Calculated properties

r²SCAN+rVV10 predicts that the reaction Si-C + CH3OH → Si-OCH3 + H-C of one molecule with one Si-C bond in Si40O40N18C10H14 model of amorphous SiOCN with 11 at.% hydrogen (at one 1.88 Å bond picked as typical, with the attacked Si bonded to 2 O, 1 N and 1 C, and the leaving C to 2 H and 2 Si at angles of 106°, 106° and 129° to the bond, in the product) (remark: the glass is a bond-switching model) has a distance from the attacked Si to the leaving C of 3.40 Å, a distance from the attacked Si to the molecule's O of 1.62 Å, a distance from the molecule's O to the transferred H of 2.10 Å and a distance from the leaving C to the transferred H of 1.08 Å. DD-r²SCAN gives the Ti–Al complex (Ti_Hf–Al_Hf) in HfO2 (hafnium dioxide) (Pca2_1, No. 29) (charge-state-specific ground-state geometry) (remark: the pair may not be bound; the supercell may bias an open shell's anisotropy; not checked against measurements) a lowest principal value of the elastic dipole (positive if it expands the crystal) (charge -3, Fermi level at the valence band top) of -0.6 eV, a middle principal value of the elastic dipole (positive if it expands the crystal) (charge -3, Fermi level at the valence band top) of 3.6 eV and a highest principal value of the elastic dipole (positive if it expands the crystal) (charge -3, Fermi level at the valence band top) of 13.4 eV. HSE06 on r²SCAN geometries predicts that a Zn atom (bonded to 5 O; to 4 O without the defect; 2.52 Å from the defect) at interstitial H (charge +1; as a hydroxyl; nearest metals Zn at 2.4 Å, Zn at 2.5 Å, Zn at 2.5 Å, In at 2.6 Å and In at 3.0 Å) in amorphous oxide with a metal composition of In:Ga:Zn = 2:1:2 (remark: such values missed their lab check; a learned potential made the glass; includes a lasting rearrangement of the glass) has a quadrupole coupling C_Q of ⁶⁷Zn of -12.8 MHz. HSE06 on r²SCAN geometries gives a Zn atom (bonded to 4 O; 3.14 Å from the defect) at an O vacancy holding one H (charge +1; as H on metal; the missing O was bonded to 1 Ga and 3 Zn; nearest metals Zn at 1.8 Å, Zn at 2.0 Å, Zn at 2.3 Å, Ga at 2.9 Å and Zn at 3.4 Å) in amorphous oxide with a metal composition of In:Ga:Zn = 2:1:3 (remark: such values missed their lab check; a learned potential made the glass) a quadrupole coupling C_Q of ⁶⁷Zn of 16.6 MHz. r²SCAN-D4/SMD//B3LYP-D4 predicts that the attack of HF on Si(OH)3-OSn(OH)3 (a cluster representing tin silicate) that breaks the Si–O bond in water (3 additional explicit water molecules, 1 M etchant, associative mechanism) (remark: this method missed its lab check; the change with temperature is unreliable; the metal has fewer neighbors than in many solids, so may react far more easily than its film; the metal may hold too few waters; forms with a further bridge, which can be much lower, were left out) has a log10 of the Eyring rate per bond in s⁻¹ (80 °C, 1 mol/L of etchant) of 6.7. transition-state theory on HSE06-D3(BJ)//r²SCAN+rVV10 with a ωB97M-V cluster correction gives the reaction O-Ti(OEt)3* + H2O → O-Ti(OH)(OEt)2* + EtOH (co-reactant's ligand exchange; following O-H* + Ti(OEt)4 → O-Ti(OEt)3* + EtOH; the grafted Ti is bonded to one O of the surface) on α-cristobalite SiO2(101) with 4.9 single silanols per nm² (1.63 nm² cell) (remark: r2SCAN+rVV10 missed its lab check on barriers; the products lie above the transition state) a log10 of the rate constant of crossing the barrier in s⁻¹ (from the adsorbed state, 300 °C) of 9.5 and a log10 of the rate constant of crossing the barrier in s⁻¹ (from the adsorbed state, 400 °C) of 9.9. r²SCAN+rVV10 gives the etch step (*Ge)2(*GeBr)GeBr + H(g) → (*Ge)(*GeBr)GeHBr + *Ge• (H• breaking the Ge-Ge back bond) on Br-terminated Ge(100)-(2×1) (one Br per dimer atom) (simulation cell of 1.28 nm²) a zero-point correction to the adsorption energy before reaction of 0.03 eV and a zero-point correction to the reaction energy (from the separated reactants to the product) of 0.19 eV. transition-state theory on r²SCAN+rVV10 with PBEsol's prefactor predicts that an isolated Co adatom on Ru(0001) whose top layer contains Ge at a fraction of 1/4 (remark: not checked against measurements; the slab's magnetism may be an artefact; the added element's arrangement is assumed) has a rate per path of hopping in the easiest direction (25 °C) of 2.2e+07 s⁻¹, a rate per path of hopping in the easiest direction (100 °C) of 2.4e+08 s⁻¹, a rate per path of hopping in the easiest direction (250 °C) of 3.7e+09 s⁻¹ and a rate per path of hopping in the easiest direction (400 °C) of 1.7e+10 s⁻¹. HSE06 gives the F–In complex (F_i–In_Ga) in wurtzite gallium(III) nitride (P6_3mc, No. 186) (charge 0, spin 1/2, about C1 symmetry, nucleus: Ga with 4 N at 1.90 to 1.93 Å, 1.9 Å from the atom with the most spin) (remark: this charge is never the stable one; the sign means little, as η is near 1) a quadrupole coupling eQVzz/h of ⁶⁹Ga of 15.1 MHz and a field-gradient asymmetry η of 0.93. HSE06 on r²SCAN+rVV10 geometries predicts that Er-doped antipolar orthorhombic Pbca HfO2 with 6.25% Er on the cation sites and 1.56% charge-compensating O vacancies on the O sites (epitaxially strained to the (111) plane of the polar phase at 0% biaxial strain, in its own lowest-energy orientation, single Hf30Er2O63 SQS) (remark: not checked against measurements) has an energy relative to the polar Pca21 film of -10.3 meV per formula unit. optB86b-vdW on r²SCAN geometries predicts that dissolved Re in CuAl2 (I4/mcm) (rich limits set by the pure elements or spontaneous vacancies, ignoring other compounds) (remark: the same calculation in r2SCAN missed its lab check) has an equilibrium activation energy of diffusion by Al vacancies, from its most stable site (Cu-rich) of 2.54 eV and an equilibrium activation energy of diffusion by Al vacancies, from its most stable site (Al-rich) of 3.50 eV. r²SCAN gives CoAl (cobalt aluminide) (Pm-3m, No. 221) ([221] tensile deformation with full transverse and shear relaxation) (remark: run without spin, though a magnetic state lies lower at the highest stress; past the first instability in r2SCAN) a true tensile stress (at 17.5% tensile strain) of 33.1 GPa, a true tensile stress (at 20% tensile strain) of 34.0 GPa, a true tensile stress (at 22.5% tensile strain) of 34.4 GPa, a true tensile stress (at 25% tensile strain) of 34.5 GPa, a true tensile stress (at 27.5% tensile strain) of 34.2 GPa and a true tensile stress (at 30% tensile strain) of 33.6 GPa. HSE06 on r²SCAN geometries predicts that an O atom (bonded to 4 Zn; 3.04 Å from the defect) at an O vacancy (charge +2; the missing O was bonded to 4 Zn; nearest metals Zn at 1.6 Å, Zn at 1.9 Å, Zn at 2.2 Å, Zn at 2.5 Å and Zn at 3.1 Å) in amorphous ternary oxide containing gallium and zinc in a mole ratio of 1 to 5 (remark: such values missed their lab check; a learned potential made the glass; includes a lasting rearrangement of the glass; the sign means little, as η is near 1) has a quadrupole coupling C_Q of ¹⁷O of 1.67 MHz. HSE06 (relaxed in HSE06) gives a-In-Sn-O (In:Sn = 9:1) containing an H_i defect (average over sites, Fermi energy at the conduction band bottom, with respect to ½H2) (remark: a learned potential made the glass; not checked against measurements) a formation energy (charge +1) of -1.23 eV and a formation energy (charge -1, counting only the hydride at -1) of 1.72 eV. rev-vdW-DF2 predicts that a stack of MoS2, WS2 and WS2 (bottom to top) in AbA BcB AbA stacking (sites labeled bottom to top, uppercase for anions and lowercase for cations, strained to the same lattice parameter) (remark: not checked against measurements; this method probably binds layers somewhat too strongly) has an interlayer binding energy (per interface) of 22.43 meV/Å². LDA on r²SCAN+rVV10 geometries gives a free-standing (0001) La2O3 slab (hexagonal, P-3m1) comprising 4 cation layers (Miller indices referred to a 3.9 × 3.9 × 6.1 Å cell, 2×2 surface cell, 1 H2O adsorbed per 53 Å² cell on each surface) (remark: not checked against measurements; it may have no barrier to the lower form; only metastable) an energy relative to the bulk hexagonal (P-3m1) phase and free H2O at 0 K of 253.8 meV per cation. r²SCAN on r²SCAN+rVV10 geometries gives the reaction Si-O + CH3OH → Si-OCH3 + H-O of one molecule with one Si-O bond in phosphosilicate glass with one P to eight Si (modelled as Si32P4O74) (at one 1.62 Å bond picked as typical, with the attacked Si bonded to 4 O, and the leaving O to 2 Si at an angle of 131° to the bond) (remark: barely checked against measurements; the glass is a bond-switching model; probably about 0.2 eV too low, to judge by coupled cluster on molecules) a transition-state energy (relative to the free gas and the empty glass) of 2.16 eV and an activation barrier (from the molecule's lowest state beside the bond) of 2.11 eV. scalar-relativistic Hartree-Fock gives an isolated pair of neutral Re and Os atoms (lowest electronic state found, relative to the separate atoms) (remark: not checked against measurements; lacks spin-orbit coupling, which matters here) an interaction energy (1.1 Å apart) of 174.8 eV, an interaction energy (1.2 Å apart) of 107.2 eV, an interaction energy (1.3 Å apart) of 65.36 eV, an interaction energy (1.4 Å apart) of 39.82 eV, an interaction energy (1.5 Å apart) of 24.44 eV and an interaction energy (1.6 Å apart) of 15.33 eV. rev-vdW-DF2 predicts that SnSSe (Se-Sn-S from the top) on ZrS2 halfway between AbC AbC and AbC BcA stacking (sites labeled bottom to top, uppercase for anions and lowercase for cations, strained to the same lattice parameter) (remark: not checked against measurements) has an electrostatic potential step (vacuum above minus below) of 300.3 mV. r²SCAN predicts that a Zn atom (bonded to 4 O; 3.35 Å from the defect) at interstitial H (charge -1; as H on metal; nearest metals In at 1.8 Å, In at 1.9 Å, Zn at 2.8 Å, Ga at 2.9 Å and Zn at 3.2 Å) in amorphous oxide with a metal composition of In:Ga:Zn = 5:1:3 (remark: not checked against measurements; a learned potential made the glass; usually not the lowest form at this charge; without the cell's charged background, about 0.2 eV higher per unit of positive charge; with the core hole its sign may differ) has an initial-state Zn 1s binding-energy shift (relative to its element's mean in the defect-free film) of 0.32 eV and an initial-state Zn 1s binding-energy shift (relative to the same atom without the defect) of -0.02 eV. r²SCAN gives an O atom (bonded to 1 Ga and 3 Zn; 2.99 Å from the defect) at an O vacancy holding one H (charge +1; as H on metal; the missing O was bonded to 1 Ga and 3 Zn; nearest metals Ga at 1.7 Å, Zn at 2.2 Å, Zn at 2.3 Å, Zn at 2.6 Å and Zn at 3.4 Å) in amorphous ternary oxide containing gallium and zinc in a mole ratio of 1 to 2 (remark: not checked against measurements; a learned potential made the glass; without the cell's charged background, about 0.2 eV higher per unit of positive charge; with the core hole its sign may differ) an initial-state O 1s binding-energy shift (relative to its element's mean in the defect-free film) of 0.28 eV and an initial-state O 1s binding-energy shift (relative to the same atom without the defect) of 0.03 eV. r²SCAN on r²SCAN+rVV10 geometries predicts that a C atom (in a molecule with no bond to the surface; bonded to H and 2 C; one of 5 alike) of intact adsorbed benzaldehyde on Si(100)-(2×1):H,OH with one of each on every dimer and all OH along the same edge of the row (adsorbed at a surface density of 0.85 × 10¹⁴ per cm²) (remark: the surface is metastable, as it has a lower form; at best metastable, as a reacted form is lower) has a Bader charge of C (ground state) of 0.08 e and a range of the initial-state C 1s shifts over the like atoms (highest less lowest) of 0.27 eV. HSE06 gives the vacancy–Ta complex (V_Sn–Ta_Sn) in tetragonal rutile stannic oxide (charge -2, spin 1/2, about C1 symmetry, nucleus: Sn with 6 O at 1.93 to 2.12 Å, 2.1 Å from the atom with the most spin) (remark: the isotropic part lacks core polarization) a principal ¹¹⁹Sn hyperfine value (smallest in size) of 146 MHz, a principal ¹¹⁹Sn hyperfine value (middle in size) of 147 MHz and a principal ¹¹⁹Sn hyperfine value (largest in size) of 165 MHz. HSE06 ΔSCF on r²SCAN+rVV10 geometries predicts that a Zr atom (in Cl3Zr; bonded to 3 Cl, and to 2 O of the surface) of reacted ZrCl4 (split into Cl3Zr (on Al and O) and Cl (on Al)) on bare, unpassivated amorphous Al2O3 (adsorbed at a surface density of 0.90 × 10¹⁴ per cm²) (remark: its lab check passed, but had no case like this; one small patch, and a learned potential made the glass; its calibration, in a metal, may not carry over; other products may be lower; less sure for a transition metal in a compound) has a core-level Zr 3d5/2 binding energy (from the vacuum level of the adsorbate-free surface, calibrated to one measured line) of 188.74 eV. detailed balance with unit sticking on r²SCAN+rVV10//rev-vdW-DF2 gives adsorbed AlH3 on the Al-terminated ZrAl3(110) slab in the D0₂₃ structure (remark: the same calculation in rev-vdW-DF2 missed its lab check on binding energies) a log10 of the desorption rate constant in s⁻¹ (200 °C) of -8.8, a log10 of the desorption rate constant in s⁻¹ (300 °C) of -4.4 and a log10 of the desorption rate constant in s⁻¹ (400 °C) of -1.4. PBEsol ΔSCF on r²SCAN+rVV10 geometries gives a surface W atom (bonded to 10 W, and to N of the adsorbate; 0.1 Å above the adsorbate-free surface's top heavy atom) beside intact adsorbed NH3 on pristine tungsten (110) substrate (adsorbed at a surface density of 0.88 × 10¹⁴ per cm²) (remark: its lab check passed, but had no case like this) a core-level W 4f7/2 binding energy (from the Fermi level, calibrated to one measured line) of 31.34 eV and a core-level W 4f7/2 binding-energy shift (relative to the substrate's own line) of -0.05 eV. PBE0-D4//rev-vdW-DF2 predicts that solid W(C10H18F4P2)(CO)5 (C10H18F4P2 has SMILES CC(C)(C)P1C(F)(F)P(C(C)(C)C)C1(F)F) (molecular crystal, space group P21/c, 8 formula units per primitive cell) (remark: the same calculation in rev-vdW-DF2 missed its lab check on differences between like compounds) has a static sublimation energy (no vibrations) of 107.7 kJ/mol, a sublimation enthalpy at 298 K (estimated as the static energy minus 2RT) of 102.7 kJ/mol and a D4 dispersion part of the static sublimation energy of 118.9 kJ/mol. PBEsol on rescaled r²SCAN geometries gives the V_Si–He complex in Ni2Si (dinickel silicide) (Pnma, No. 62) (He adjacent to 10 Ni, incl. Si vacancy formation, μ_He from He(g), μ_Si from pure Si) (remark: not checked against measurements) a solution energy (without zero-point energy) of 4.42 eV and a solution energy (with zero-point energy from r2SCAN) of 4.51 eV. ωB97X-D3(BJ) predicts that the gas-phase reaction SiH(CH3)(OCH3)2 + CH3OH → SiH(OCH3)3 + CH4 has a reaction entropy at 298 K and 1 bar of -23.4 J/(mol K) and a zero-point contribution to the reaction enthalpy of -1.2 kJ/mol. PBEsol predicts that La,H-codoped polar orthorhombic HfO2 (Pca2₁) with La on 3.12% of cation sites and H on 1.56% of anion sites (zero pressure, single Hf31LaO63H SQS realization, uniform (no nucleation or domain walls) switching through the tetragonal phase) (remark: the same calculation in r2SCAN+rVV10 missed its lab check; real films switch at far lower fields) has an intrinsic coercive field from the path's steepest slope (forward) of 18.0 MV/cm and an intrinsic coercive field from the path's steepest slope (backward) of 16.6 MV/cm. r²SCAN gives a Ga atom (neighbours O at 1.83, 1.83, 1.85 and 1.89 Å; nearest metal Zn at 2.96 Å) in amorphous oxide with a metal composition of In:Ga:Zn = 1:4:1 (defect-free, melt-quenched sample 4) (remark: not checked against measurements; a learned potential made the glass) an initial-state Ga 1s binding-energy shift (relative to its element's mean in the defect-free film) of -0.34 eV. PBEsol at r²SCAN's lattice gives the H–O complex (H_i–O_As) in cubic gallium(III) arsenide (charge 0, C3v symmetry, local vibrational mode: the highest of 4, mainly a stretch of Ga-H) (remark: the cell may be too small) a harmonic wavenumber (64-site cell, one k-point) of 1939 cm-1.